First-principles data

At the r2SCAN+U level, Rb3UCl7 (space group Cm) shows a VBM-referenced center of mass of the occupied Cl 3p partial DOS of -1.99 eV.
According to r2SCAN, ScTiNi2Sn2 (space group R3m) has a Fermi-level DOS projected onto Sc 3d orbitals (per eV per Sc atom) of 0.79, a Fermi-level DOS projected onto Ti 3d orbitals (per eV per Ti atom) of 0.93, a Fermi-level DOS projected onto Ni 3d orbitals (per eV per Ni atom) of 0.31, a Fermi-level DOS projected onto Sn 5s orbitals (per eV per Sn atom) of 0.009 and a Fermi-level DOS projected onto Sn 5p orbitals (per eV per Sn atom) of 0.37.
According to HSE06, CoTi4Se8 (space group C2/m) has a computed bandgap Eg for a single spin orientation of 0.58 eV.
At the r2SCAN shifted to the HSE06 gap level, TiPN3 (space group C2/c) shows a refractive index in the long-wavelength limit of 2.87, a high-frequency dielectric constant ε∞ of 8.26, a real refractive index (589 nm) of 3.29, an optical anisotropy Δn in the long-wavelength limit of 0.258, a refractive-index anisotropy at 589 nm of 0.395 and a direct absorption edge (α = 1 μm⁻¹) of 2.35 eV.
According to r2SCAN, Ga6Sn (space group P4/nbm) has a computed band gap in the presence of spin-orbit coupling of 0.00 eV.
According to r2SCAN+rVV10, Na2LiBr3 (space group Immm) has a modulus of the lithium nuclear quadrupole coupling e²Qq/h of 0.022 MHz and a highest-frequency Li NQR line of 0.012 MHz.
According to r2SCAN, Ba2GdCu5S6 (space group C2/m) has a formation energy of -1.29 eV/atom.
According to r2SCAN, WPd9Cu2 (space group P4/mmm) has a Fermi-level DOS projected onto W 5d orbitals (per eV per W atom) of 1.20, a Fermi-level DOS projected onto Pd 4d orbitals (per eV per Pd atom) of 0.78 and a Fermi-level DOS projected onto Cu 3d orbitals (per eV per Cu atom) of 0.33.
At the r2SCAN+rVV10 shifted to the HSE06 gap level, C2H7O8P2Yb (space group P-1) shows a direct absorption edge (α = 1 μm⁻¹) of 4.20 eV, a computed absorption onset energy minus bandgap of 0.06 eV, a direct absorption edge (α = 10 μm⁻¹) of 4.31 eV, a coefficient of direct absorption for 589 nm light of 0.00 per μm and a η_max of an ideal 0.5 μm thick solar cell (direct transitions only) of 0.0 %.
According to r2SCAN, ThZn2 (space group P6/mmm) has a Th 6d PDOS per atom integrated over occupied states of 3.7, a band center ε_6d − EF of occupied Th states of -1.94 eV, a Th 5f PDOS per atom integrated over occupied states of 0.5, a band center ε_5f − EF of occupied Th states of -1.18 eV, a Zn 3d PDOS per atom integrated over occupied states of 9.9 and a band center ε_3d − EF of occupied Zn states of -7.29 eV.
According to r2SCAN+rVV10, (NO2)OsF6 (space group Cmmm) has a cohesion energy calculated with SO coupling of 3.90 eV/atom.
According to r2SCAN+U, La2CoPtO6 (space group P21/c) has a 46 component of the elastic stiffness tensor in Voigt notation of 6.1 GPa.
At the r2SCAN+U shifted to the HSE06 gap level, Ba3Mo2O2(PO4)4 (space group P-1) shows a direct absorption edge (α = 1 μm⁻¹) of 3.06 eV, a computed absorption onset energy minus bandgap of 0.25 eV, a direct absorption edge (α = 10 μm⁻¹) of 4.37 eV, a coefficient of direct absorption for 589 nm light of 0.00 per μm and a η_max of an ideal 0.5 μm thick solar cell (direct transitions only) of 2.2 %.
At the r2SCAN level, Mn4Pd5Cu (space group Pmmm) shows a mean Mn Bader volume of 11.3 Å^3, a mean Pd Bader volume of 17.5 Å^3 and a mean Cu Bader volume of 11.8 Å^3.
At the r2SCAN level, MnRhSb (space group F-43m) shows a net magnetization of 0.76 T and a spin polarization at EF of 5 %. Measurements on it find a saturation moment per atom of 1.21 μB (C1_b half-Heusler).
At the r2SCAN level, Ca2MnIr3Ge4 (space group P-4m2) shows a plasma frequency of 3.03 eV, a square root of the mean-square Fermi velocity of 3.36 ×10⁵ m/s, a resistivity–mean free path product (ρλ) of 19.9 ×10⁻¹⁶ Ω m², a minimum plasma frequency of 1.87 eV, a maximum plasma frequency of 3.46 eV and a ρλ product along the best axis of 15.3 ×10⁻¹⁶ Ω m².